First-principles data

crystal, symmetry, system, theory, remark, result
sublimation Ag2(C10H19N2)2(s) → Ag2(C10H19N2)2(g) (C10H19N2 has SMILES CC(C)(C)N=C1CCC(C)(C)[N-]1), -, "crystal of discrete molecules packed in P21/c, 2 f.u. in the primitive cell", r2SCAN-D4//rev-vdW-DF2, the same calculation in rev-vdW-DF2 missed its lab check on differences between like compounds, "static energy of sublimation ΔE_sub, phonons and molecular vibrations excluded 148.7 kJ/mol; sublimation enthalpy at 298 K from the static energy with a −2RT correction 143.7 kJ/mol; D4 dispersion correction to the static sublimation energy 101.5 kJ/mol"
"Si0.5Ge0.5(100) with Si–OH and Ge–H on every dimer, alternating sides along the dimer row", -, "O atom (bonded to 2 Si of the surface; accepting an H bond from O) of reacted H2O2 (split into O (on Si), OH (on Si) and H2O (with OH from the slab, with no bond to the surface)), θ = 0.82 nm⁻²", r2SCAN+rVV10, one random arrangement of the alloy; other products may be lower, distance from O to the nearest surface Si atom 1.65 Å; maximum O–Si bond distance to the substrate 1.67 Å; r(H···A) as hydrogen-bond acceptor from O–H 2.00 Å; vertical position with respect to the top non-H surface atom prior to adsorption -1.5 Å
gaseous Ru(OAc)2, -, -, ωB97M-V//PBE0-D3(BJ), -, ground-state spin multiplicity (2S+1) 3
"2,2,6,6-tetramethyl-3,5-heptanedione (enol) adsorbed on bare Cu(111)", -, "non-dissociative adsorption, θ = 0.67 nm⁻²", r2SCAN+rVV10, -, "E_def(surface) 0.04 eV; energy cost of distorting the adsorbate from its free geometry to its adsorbed geometry 0.12 eV; interaction energy of the deformed adsorbate and surface -1.17 eV; ΔEc,nl on adsorption (nonlocal dispersion term) -0.76 eV"
CH3Cl* → CH3* + Cl* on the Si-terminated tetragonal MoSi2(112) surface, -, -, rev-vdW-DF2, this method missed its lab check, activation energy from the adsorbed reactant 0.63 eV; TS energy vs. gas-phase reactant 0.27 eV
Al, Fm-3m, Li on Al's site, RPBE, the same calculation in PBEsol missed its lab check, triply degenerate eigenvalue of the elastic dipole tensor (> 0 for dilatation of the crystal) -0.4 eV
an adlayer of CH3C on N-terminated ε-TaN(10-11), -, 1.12 nm² cell, rev-vdW-DF2, the surface itself rearranges; lies above a mixture of thinner and denser layers in rev-vdW-DF2, φ (coverage 8.0 nm⁻²) 3.45 eV; average QTAIM (Bader) charge per adsorbate at 8.0 nm⁻² -0.44 e
ZnF(NH2) → Zn(NH2) + F (gas phase), -, -, r2SCAN-D4//ωB97X-D3(BJ), not checked against measurements, ΔE_diss(0 K) 5.34 eV
"bilayer PtSe2 (antiparallel, midway between AbC AcB and AbC BaC)", -, "8 GPa out-of-plane compression, bottom-to-top site notation, anions capitalized", optB86b-vdW, not checked against measurements; sensitive to the choice of valence shells, total energy (enthalpy) minus that of the AbC AcB stacking 97.85 meV per unit cell; interlayer distance between facing atomic planes 2.408 Å
"first TS of the aqueous Si(OSiH3)F2-OSiH3 + HF reaction (Si-O bond breaking, cluster model of SiO2)", -, "1 further explicit water, etchant at 1 mol/L, associative path; at this point: Si-F forms and H transfer", ωB97M-V/SMD//B3LYP-D4, -, Wiberg bond index (WBI) for the Si-O bond to the departing group 0.73; IAO charge on the central Si atom 2.01 e; IAO charge on the leaving O -1.02 e; Wiberg bond order of the Si–F bond being formed 0.26
decomposition of chemisorbed or physisorbed Si2Cl6 to surface-bound SiCl2SiCl3 and Cl on Ni/Si-terminated NiSi(111), -, -, RPBE//rev-vdW-DF2, -, TS energy vs. gas-phase reactant 1.27 eV
amorphous InGaZnO4 (cooled at 270 K/ps), -, "O atom (bonded to 1 In, 1 Ga and 1 Zn; 3.96 Å from the defect) at interstitial H (charge -1; as a hydroxyl; nearest metals Ga at 2.5 Å, In at 2.7 Å, Zn at 3.0 Å, In at 3.4 Å and In at 3.5 Å)", HSE06 on r2SCAN geometries, "such values missed their lab check; a learned potential made the glass; it may ionize in a larger cell; metals trap two of the electrons, and in HSE06 such forms are almost never as stable as charge +1", oxygen-17 quadrupolar coupling C_Q 5.16 MHz
the C54 TiSi2(001) / 7 atomic planes of N-terminated rock-salt TiN(111) / C54 TiSi2(001) junction, -, "listed from the bottom up, matched at 3:7:3 surface cells, strained by up to 3%, each crystal's close-packed rows turned from the last one's by 18° then 18°, with a the shortest axis and c the longest", r²SCAN, this method missed its lab check; an idealized interface, work of adhesion between the TiN and the upper TiSi2 2.69 J m⁻²
wurtzite GaN, P63mc, "B on Ga's site, in its lowest form at each charge", DD-r2SCAN, not checked against measurements, minimum principal component of the elastic dipole tensor for q = 0 (positive = expansive) -17.0 eV; second-largest principal component of the elastic dipole tensor for charge state 0 (positive if the defect expands the lattice) -17.0 eV; maximum eigenvalue of the elastic dipole tensor Pij for q = 0 (positive = expansive) -16.6 eV
peroxide-type STH defect (q = +2) in a-InGaZnO (In/Ga/Zn = 1/3/6), -, "residing within a few Å of an O atom with states at the top of the valence band, original first shell: Ga at 1.86 Å, Zn at 1.92 Å, In at 2.11 Å", HSE06 (relaxed in HSE06), "a learned potential made the glass; not checked against measurements, and a related check on crystals missed; one site in one model; a lower form of another sort isn't counted", correlation energy U including structural relaxation -0.26 eV
gaseous OsO3, -, name: osmium trioxide, ωB97M-V//ωB97X-D3(BJ), -, ionisation energy (vertical) 11.60 eV